Calculated properties

According to HSE06, MnPo (P63/mmc) has a computed VBM–CBM gap of 1.06 eV.
At the r2SCAN level, the gold silicide Au5Si3 (C2/m) shows a cell volume per atom of 18.4 Å3/atom.